With r2SCAN, we obtain for LiFeAlH6 [P31c] a calculated density of 2.29 g/cm3, an energy relative to competing phases of -44 meV atom⁻¹ and an atomisation energy per atom of 2.88 eV per atom.

Calculations on LiFe2AlSi2 [P4mm, No. 99] with r2SCAN yield a calculated density of 4.10 g/cm3, an energy relative to competing phases of 142 meV atom⁻¹, an atomisation energy per atom of 4.12 eV per atom and a DOS at the Fermi level of 0.34 per eV per atom.

With r²SCAN+U, we obtain for Fe7IrO12 [R3] a calculated density of 6.27 g/cm3 and an energy relative to competing phases of 43 meV atom⁻¹.

With r2SCAN, we obtain for Mg3ScN3 [P31, No. 144] a calculated density of 2.83 g/cm3, an energy relative to competing phases of 224 meV atom⁻¹ and an atomisation energy per atom of 4.42 eV per atom.

With r2SCAN, we obtain for Zr2O [Amm2, No. 38] (without spin polarization) a calculated density of 6.64 g/cm3, an atomisation energy per atom of 6.70 eV per atom and a DOS at the Fermi level of 0.383 per eV per atom.

With r²SCAN+rVV10, we obtain for HfSn2O6 [Pbcn] a calculated density of 7.94 g/cm3, an energy relative to competing phases of 30 meV atom⁻¹ and an atomisation energy per atom of 5.97 eV per atom.

With r²SCAN+U+rVV10, we obtain for YBiCo2Se5 [P21/m] a calculated density of 6.04 g/cm3.

Calculations on AgMo(PO4)F2 [Cmcm, No. 63] with r²SCAN+rVV10 yield a calculated density of 4.30 g/cm3, an energy relative to competing phases of 114 meV atom⁻¹ and an atomisation energy per atom of 4.92 eV per atom.

With r²SCAN+rVV10, we obtain for Sc2GeSe4 [Fd-3m, No. 227] a calculated density of 4.46 g/cm3, an energy relative to competing phases of 88 meV atom⁻¹ and an atomisation energy per atom of 4.72 eV per atom.

Calculations on Co2Ni4N [Cmmm] with r2SCAN yield a calculated density of 8.40 g/cm3, an energy relative to competing phases of 111 meV atom⁻¹, an atomisation energy per atom of 4.60 eV per atom and a DOS at the Fermi level of 0.78 per eV per atom.

With r2SCAN, we obtain for Pt4Ge5 [P21/m, No. 11] a calculated density of 12.13 g/cm3, an energy relative to competing phases of 91 meV atom⁻¹, an atomisation energy per atom of 5.02 eV per atom and a DOS at the Fermi level of 0.31 per eV per atom.

Calculations on Nb2VO7 [P21/c, No. 14] with r²SCAN+U+rVV10 yield a calculated density of 5.15 g/cm3 and an energy relative to competing phases of 23 meV atom⁻¹.

With r²SCAN+U, we obtain for SrLa2CoO6 [P21/c, No. 14] a calculated density of 6.28 g/cm3 and an energy relative to competing phases of 121 meV atom⁻¹.

With r²SCAN+rVV10, we obtain for W2Au3P5 [Pmn21] a calculated density of 10.35 g/cm3, an energy relative to competing phases of 22 meV atom⁻¹, an atomisation energy per atom of 4.85 eV per atom and a DOS at the Fermi level of 0.31 per eV per atom.

Calculations on Sr2Nb2O5 [P21, No. 4] with r2SCAN yield a calculated density of 5.29 g/cm3, an energy relative to competing phases of 93 meV atom⁻¹ and an atomisation energy per atom of 6.23 eV per atom.

Calculations on Zr2RuO6 [P21/c, No. 14] with r2SCAN yield a calculated density of 6.14 g/cm3, an energy relative to competing phases of 45 meV atom⁻¹, an atomisation energy per atom of 6.71 eV per atom and a DOS at the Fermi level of 0.17 per eV per atom.

With r2SCAN, we obtain for VCu2Zn [Imm2, No. 44] a calculated density of 8.16 g/cm3, an energy relative to competing phases of 10 meV atom⁻¹, an atomisation energy per atom of 3.54 eV per atom and a DOS at the Fermi level of 0.41 per eV per atom.

Calculations on CrCoNiCuH4 [I-4m2, No. 119] with r2SCAN yield a calculated density of 7.19 g/cm3, an energy relative to competing phases of 93 meV atom⁻¹, an atomisation energy per atom of 3.18 eV per atom and a DOS at the Fermi level of 0.28 per eV per atom.

Calculations on Fe2RuO5 [P-3c1, No. 165] with r²SCAN+U yield a calculated density of 5.94 g/cm3 and a DOS at the Fermi level of 0.143 per eV per atom.

Calculations on ZrCo3Ge3 [I4/mmm, No. 139] with r2SCAN yield a calculated density of 8.31 g/cm3, an energy relative to competing phases of 114 meV atom⁻¹, an atomisation energy per atom of 4.75 eV per atom and a DOS at the Fermi level of 0.38 per eV per atom.

When ScSi (CrB type, Cmcm) is measured, the density is 3.36 g/cm³. Calculations on ScSi [I41/amd, No. 141] (without spin polarization) with r2SCAN yield a calculated density of 3.36 g/cm3, an atomisation energy per atom of 5.19 eV per atom and a DOS at the Fermi level of 0.642 per eV per atom.

When BaO (Fm-3m) is measured, the cohesive energy is 984 kJ/mol (heats of formation). When BaO (halite type, Fm-3m) is measured, the density is 6.02 g/cm³. Calculations on rock-salt BaO [Fm-3m] (no spin) with r2SCAN yield a calculated density of 5.98 g/cm3 and an atomisation energy per atom of 5.20 eV per atom.

With r2SCAN, we obtain for WNF [Cm] a calculated density of 10.11 g/cm3, an energy relative to competing phases of 25 meV atom⁻¹, an atomisation energy per atom of 5.96 eV per atom and a DOS at the Fermi level of 0.04 per eV per atom.

With r²SCAN+rVV10, we obtain for Ag3Sn5Bi2 [I-43m, No. 217] a calculated density of 8.58 g/cm3, an energy relative to competing phases of 201 meV atom⁻¹, an atomisation energy per atom of 2.99 eV per atom and a DOS at the Fermi level of 0.40 per eV per atom.

With r2SCAN, we obtain for Ag2HfSiO5 [Pna21, No. 33] a calculated density of 6.96 g/cm3, an energy relative to competing phases of 51 meV atom⁻¹ and an atomisation energy per atom of 5.74 eV per atom.

Calculations on Lu2In3P5 [P3m1, No. 156] with r²SCAN+rVV10 yield a calculated density of 5.99 g/cm3, an energy relative to competing phases of 44 meV atom⁻¹, an atomisation energy per atom of 4.38 eV per atom and a DOS at the Fermi level of 0.05 per eV per atom.

Calculations on AlTa3N6 [Pnma] with r2SCAN yield a calculated density of 9.40 g/cm3, an energy relative to competing phases of 132 meV atom⁻¹ and an atomisation energy per atom of 6.83 eV per atom.

With r2SCAN, we obtain for W2MoN5 [Cm, No. 8] a calculated density of 10.55 g/cm3, an atomisation energy per atom of 6.00 eV per atom and a DOS at the Fermi level of 0.103 per eV per atom.

Calculations on Al2WN4 [P63/mmc, No. 194] with r2SCAN yield a calculated density of 6.91 g/cm3, an energy relative to competing phases of 260 meV atom⁻¹ and an atomisation energy per atom of 5.78 eV per atom.

With r2SCAN, we obtain for Mg3O2 [P-3m1, No. 164] a calculated density of 2.98 g/cm3, an energy relative to competing phases of 37 meV atom⁻¹, an atomisation energy per atom of 4.50 eV per atom and a DOS at the Fermi level of 0.08 per eV per atom.

Calculations on Rh2Si3Bi [P1, No. 1] with r2SCAN yield a calculated density of 7.68 g/cm3, an energy relative to competing phases of 63 meV atom⁻¹, an atomisation energy per atom of 5.04 eV per atom and a DOS at the Fermi level of 0.19 per eV per atom.

As measured, Fe3S4 (greigite, spinel, Fd-3m) has a density of 4.05 g/cm³ (approximate value). Calculations on Fe3S4 [Aem2, No. 39] with r²SCAN+rVV10 yield a calculated density of 4.33 g/cm3, an atomisation energy per atom of 4.34 eV per atom and a DOS at the Fermi level of 0.136 per eV per atom.